{"compound": "B4C", "space_group": "Cm", "system": "interstitial P, in the growth that favours it most, with chemical potentials relative to the elements of -1.33 eV for P", "method": "r²SCAN with HSE06 band edges", "remark": "a lower state may be missing; an unsure finite-size correction; not checked against measurements", "formation energy in the +5 charge state with the Fermi level at the valence band maximum [eV]": 6.21, "formation energy in the +4 charge state with the Fermi level at the valence band maximum [eV]": 6.05}
{"compound": "amorphous Ga-Zn oxide (Ga:Zn = 5:1)", "system": "O atom (bonded to 3 Ga; 2.84 Å from the defect) at interstitial H (charge +1; as a hydroxyl; nearest metals Ga at 2.4 Å, Ga at 2.5 Å, Ga at 2.9 Å, Ga at 3.1 Å and Zn at 3.3 Å)", "method": "HSE06 on r²SCAN geometries", "remark": "such values missed their lab check; a learned potential made the glass", "nuclear quadrupole coupling constant C_Q of ¹⁷O [MHz]": 5.82}
{"compound": "amorphous oxide with a metal composition of In:Ga:Zn = 2:1:3", "system": "90 O atoms, defect-free, quenched sample 3", "method": "HSE06 on r²SCAN geometries", "remark": "such values missed their lab check; a learned potential made the glass", "mean absolute ¹⁷O quadrupolar coupling constant C_Q over all sites [MHz]": 3.27, "mean oxygen-17 quadrupolar coupling magnitude C_Q for the 32 atoms with 3 metal nearest neighbours [MHz]": 4.64, "mean oxygen-17 quadrupolar coupling magnitude C_Q for the 57 atoms with 4 metal nearest neighbours [MHz]": 2.53}
{"compound": "HZO", "space_group": "Pc, No. 7", "system": "complex formed by W substituting for Hf and a vacancy on the Zr sublattice, polar orthorhombic phase, Hf and Zr in alternate (001) planes, charge -3, spin 1/2, about C1 symmetry, nucleus: O with 1 W at 2.09 Å, 2 Zr at 2.14 to 2.38 Å and 1 Hf at 2.23 Å, 2.09 Å from the atom with the most spin", "method": "r²SCAN on HSE06 geometries", "oxygen-17 quadrupole coupling constant (QCC) [MHz]": -1.58, "spin-up minus spin-down electron count in the atom's Voronoi cell [electrons]": 0.044}
{"compound": "gas-phase oxidative addition CuCp + SiH2Cl2 → Cu(SiH2Cl)CpCl", "method": "PBE0-D3(BJ)//ωB97X-D3(BJ)", "remark": "the same calculation in ωB97M-V missed its lab check on activation energies", "enthalpic barrier at 298 K from infinitely separated reactants along the singlet reaction path [kJ/mol]": -54.3}
{"compound": "zinc-blende indium phosphide", "system": "complex formed by O substituting for P and O substituting for P, charge +2, C2v symmetry, local vibrational mode: the 5th highest of 6, shared by the defect's O and O, in a phonon gap", "method": "DFT-r2SCAN", "remark": "its lab check passed, but had no case like this; the structure may be metastable in r2SCAN", "ν_harm [cm⁻¹]": 238, "vibrational frequency in the harmonic approximation with both oxygen atoms of the defect as oxygen-18 rather than oxygen-16 [cm⁻¹]": 227}
{"compound": "an O vacancy with 2 N in place of 2 O beside it near the interface of amorphous Al2O3 on amorphous InGaZnO4", "system": "0.6 Å into the amorphous Al2O3 from interface 1", "method": "TASK", "remark": "one site in one model; a metastable level in HSE06; involves a charge at which two N have bonded as N2 or its anion; a nearby site is lower; a lower state of another sort isn't counted; the defect moves or rebonds away from this site; includes a wider rearrangement of the stack; an unsure charge correction; the same calculation in HSE06 missed its lab check", "(+5/+4) charge transition level above the VBM of amorphous InGaZnO₄ [eV]": 1.89}
{"compound": "O_1 on W(100)", "method": "r²SCAN+rVV10", "remark": "the slab's magnetism may be an artefact", "adatom–W bond length (shortest) at the most stable site [Å]": 1.93, "height h at the preferred adsorption site, above the top atom of the clean surface [Å]": 1.45, "Bader charge at the most stable site [e]": -1.09, "adatom local spin magnetic moment, magnitude, by Hirshfeld analysis at the energetically most favourable site [μB]": 0.00}
{"compound": "Ru(cymene)(chd) adsorbed on Ru(10-15) precovered with 5.9 NH per nm²", "system": "1.69 nm² cell, chd: 1,3-cyclohexadiene, cymene: p-cymene", "method": "rev-vdW-DF2", "remark": "this method missed its lab check on clean surfaces; the layer rearranges into a higher form than its reference, and a lower one may exist; an adsorbate's ring lies on the surface, and has nearly left its metal; an adsorbed state may be short-lived; the search may have missed a lower arrangement of the layer", "adsorption energy, with more negative values meaning stronger binding [eV]": -2.36, "change in E_ads with respect to the pristine surface (positive = less strongly bound) [eV]": 3.31}
{"compound": "N adatom on Ir(111) precovered with 7.8 Cl atoms per nm²", "system": "1.03 nm² cell", "method": "optB88-vdW//rev-vdW-DF2", "remark": "the same calculation in rev-vdW-DF2 missed its lab check on clean surfaces; the layer rearranges into a higher form than its reference, and a lower one may exist; the search may have missed a lower arrangement of the layer", "formation energy relative to NH₃(g) and H₂(g) [eV]": 1.57, "change in E_ads with respect to the pristine surface (positive = less strongly bound) [eV]": 1.06}
{"compound": "amorphous oxide with a metal composition of In:Ga:Zn = 1:2:1", "system": "Zn atom (bonded to 3 O and 1 H; to 4 O without the defect; 1.96 Å from the defect) at an O vacancy holding one H (charge -1; as H on metal; the missing O was bonded to 1 In, 1 Ga and 1 Zn; nearest metals Ga at 1.8 Å, Zn at 2.1 Å, In at 2.6 Å, Zn at 3.0 Å and Ga at 3.2 Å)", "method": "LAK on r²SCAN geometries", "remark": "such values missed their lab check; a learned potential made the glass; it may ionize in a larger cell; metals trap two of the electrons, and in HSE06 such forms are almost never as stable as charge +1", "nuclear quadrupole coupling constant C_Q of ⁶⁷Zn [MHz]": 33.7}
{"compound": "N segregant at the O-terminated Rh(111)/SiO₂(0001) coincidence interface (SiO₂ as α-quartz)", "system": "one solute atom per 0.81 nm², matched at 13:4 surface cells, rotated by 13.9°, SiO2 strained by -1.5% and -1.5%", "method": "DFT-r2SCAN", "remark": "not checked against measurements; an idealized interface, with no sites tried inside the SiO2", "minimum segregation energy over all sites, relative to an interstitial site in bulk Rh (negative if bound) [eV]": -1.10}
{"compound": "zinc-blende SiGe", "space_group": "F4̄3m, No. 216", "system": "complex formed by a vacancy on the Ge sublattice and O in an interstitial position, an ordered alloy, net spin 1 μB at charge -1 and 0 μB at charge -2", "method": "DFT-HSE06", "remark": "the same atoms are lower as another defect; such values missed their lab check", "spectral width of the emission at T = 0 K (h⁺ capture, initial q = -2) [eV]": 0.11}
{"compound": "clean monoclinic ZrO₂(1̄11)", "system": "ordered monolayer of the alcohol C4H10O (R-OH → RO* + H*, R = butyl, H* on a surface anion), 2.25 molecules per nm², 1 per cell", "method": "r²SCAN+rVV10 on rev-vdW-DF2 geometries", "remark": "this kind of calculation missed its lab check; such changes were mostly too negative", "ΔΦ (vacuum level shift, no band bending) [eV]": -0.78}
{"compound": "OH-terminated amorphous Al₂O₃ (7.2 OH nm⁻²)", "system": "band of the O-H stretch of OH bonded to two Al (the higher in wavenumber of 2 such; one mode per cell), 1.1 nm² cell", "method": "DFT-PBEsol", "remark": "such values missed their lab check in r2SCAN+rVV10; one small patch, and a learned potential made the glass", "ν̃_harm [cm⁻¹]": 3770}
{"compound": "amorphous In-Ga-Zn oxide (In:Ga:Zn = 2:3:1)", "system": "H on metal at an O vacancy holding two H (charge 0)", "method": "DFT-r2SCAN", "remark": "such values missed their lab check, which had only other elements; a learned potential made the glass; some sites include a lasting rearrangement of the glass", "average absolute value of C_Q(²H) across 16 sites [MHz]": 0.073, "min abs(C_Q) for ²H over 16 sites [MHz]": 0.037, "²H quadrupole coupling e²qQ/h (C_Q), largest magnitude among 16 sites [MHz]": 0.108, "1σ variation over 16 sites in the unsigned ²H NMR quadrupolar coupling C_Q [MHz]": 0.018}